{"formula": "Li4SrSi2", "sg": "R-3m", "xc": "r2SCAN", "calculated band gap [eV]": 0.00}
{"formula": "Rb2AgScF6", "sg": "Fm-3m", "xc": "r2SCAN+rVV10", "volume [Å³/atom]": 16.8}
{"formula": "Ca2Pt2Cd", "sg": "Immm", "xc": "r2SCAN", "spin polarisation of the current, negative for the minority spin [%]": 0.0}
{"formula": "BaRuP", "sg": "P4/nmm", "xc": "r2SCAN, from the optical spectrum", "plasma energy of the free electrons [eV]": 2.45}